At the HSE06 level, a Ge vacancy near the interface of SiO2 on Si0.75Ge0.25(001) strained to Si (2.1 Å into the Si0.75Ge0.25 from interface 1, at a site bonded to 1 Ge + 3 Si) (remark: one site in one model; the defect moves or rebonds away from this site; includes a wider rearrangement of the stack; its rebonding leaves an atom further out short of a bond; this method missed its lab check) shows a defect effective U parameter centered on charge state 0 of 0.65 eV and a defect effective U parameter centered on charge state -1 of 0.67 eV.
According to r²SCAN+rVV10//rev-vdW-DF2, the loss of one H atom from adsorbed Pt(CH2CHCH2)2 to the Pt(111) surface, leaving Pt(CH2CHCH2)(CH2CHCH)* and H* (remark: the same calculation in rev-vdW-DF2 missed its lab check) has an activation energy (E_a) relative to the adsorbed reactant state of 0.79 eV and an E_TS relative to the gas-phase reactant of -3.05 eV.
At the r²SCAN+rVV10 level, the reaction 1/2 F2(g) → F(surface) on F adsorbed on clean cubic TaN(100), coverage 5.2 nm⁻² (A = 0.77 nm² per surface cell) (remark: not checked against measurements; r2SCAN+rVV10's magnetism here may be an artefact; the starting surface has a lower form) shows a mean ΔE_rxn from zero up to this coverage of -4.87 eV and an incremental reaction energy, averaged from 2.6 per nm² up to this coverage of -4.84 eV.
At the HSE06 on r²SCAN+rVV10 geometries level, Sc-doped polar orthorhombic Hf0.5Zr0.5O2 (Pca2₁) with Sc on 12.5% of cation sites and charge-compensating vacancies on 3.12% of O sites ((111) film, in-plane biaxial strain +2%, a single quasi-random Hf14Zr14Sc4O62 configuration, best (lowest) unconstrained path found for reversing P in 32 f.u.) (remark: the polar phase is strongly distorted) shows a calculated bandgap (at the transition state) of 5.41 eV.
At the rev-vdW-DF2 level, CH3CH(CH3)CH(CH3)CH3 adsorbed on Al/Ru-terminated RuAl(110) (remark: this method missed its lab check) shows an adsorbate binding energy (negative = attractive) of -0.78 eV and a formation energy (reference species: CH4(g), H2(g)) of 2.39 eV.
At the r²SCAN+rVV10 level, a gain peak (mostly the Si-H stretch of SiH bonded to three Si) in the infrared difference spectrum (after less before, reacting groups only, field normal to the surface, 20 cm-1 line width) of the step O-H* + O-HfCl3* → (O)2HfCl2* + HCl (earlier: HfCl4 binds at O-H and loses Cl as HCl) on Si(100)-(2×1):H,OH (one of each per dimer, OH at the same end of every dimer in a row) (A_cell = 1.2 nm²) (remark: the product may have lower forms) shows a harmonic vibrational frequency of 2154 cm⁻¹.
According to LAK on r²SCAN geometries, a Zn atom (bonded to 4 O; 2.43 Å from the defect) at an O vacancy holding one H (charge +1; as H on metal; the missing O was bonded to 1 Ga and 3 Zn; nearest metals Zn at 1.9 Å, Zn at 1.9 Å, Ga at 2.0 Å, Zn at 2.4 Å and Zn at 3.7 Å) in amorphous Ga-Zn oxide (Ga:Zn = 1:1) (remark: such values missed their lab check; a learned potential made the glass) has a ⁶⁷Zn NQCC (C_Q) of 43.1 MHz.
According to BEEF-vdW + harmonic transition-state theory on rescaled rev-vdW-DF2 geometries and vibrations, outdiffusion of hydrogen at the ZrSi2(021) surface with Si termination (axes c < a < b, 1.6 H atoms/nm², from its most stable site 2.58 to 5.16 Å deep to that up to 2.58 Å deep, no tunneling) (remark: not checked against measurements) has a log₁₀ k (T = 200 °C, k in s⁻¹) of 10.8, a log₁₀ k (T = 300 °C, k in s⁻¹) of 11.3 and a log₁₀ k (T = 400 °C, k in s⁻¹) of 11.5.
According to r²SCAN (VASP), Na occupying an interstitial site at a (6,2) double Shockley fault lying in the (0001) plane of silicon carbide (P6_3mc) (4H polytype, Zhdanov symbol read towards the Si-terminated face, charge state q = +1) (remark: not checked against measurements; the roomier sites of the hexagonal layers at the fault's edges weren't tried; uncertain by about 0.01 eV from the potential step across the fault) has a segregation energy at the lowest site near the fault centre, negative if bound, from the lower-energy side of the polar fault of 1.413 eV.
According to r²SCAN on r²SCAN+rVV10 geometries, a slab model of the antipolar orthorhombic Pbca Hf0.5Zr0.5O2 (100) surface (free-standing, 6 cation layers) (Miller indices referred to a 10.0 × 5.2 × 5.1 Å cell, alternating Hf and Zr planes, 2 NH3 adsorbed per 27 Å² cell on each surface) (remark: not checked against measurements) has a surface energy γ (mean of both faces, relative to the crystal and free NH3 at 0 K) of 0.51 J/m^2, an energy with respect to the bulk monoclinic (P21/c) phase and isolated NH3 at 0 K of 182.6 meV per cation and an energy of the parent bulk crystal relative to the bulk monoclinic (P21/c) phase of 40.9 meV per cation.
At the ωB97M-V/SMD//B3LYP-D4 with no outer waters level, aqueous [Ti(C3H5O3)(OH)(H2O)3]²⁺ (distorted octahedral, singlet, ligand bound by 1 alcohol O and 1 carboxyl O, protonated at carboxyl O; ligand, in any protonation state: L-lactate) shows an intrinsic atomic orbital (IAO) charge of the Ti atom of 1.52 e, an intrinsic atomic orbital charge on the L-lactate ligand of -0.05 e, a q_IAO(OH ligand) of -0.19 e, a mean IAO charge of the aqua ligands of 0.24 e and an intrinsic atomic orbital (IAO) charge of the most positive hydrogen of 0.457 e.
At the RPBE on r²SCAN geometries level, Rh incorporated on the Hf sublattice in hafnium mononitride (Fm-3m) (remark: not checked against measurements) shows a solution energy of Rh relative to bulk Rh and bulk Hf of 3.29 eV.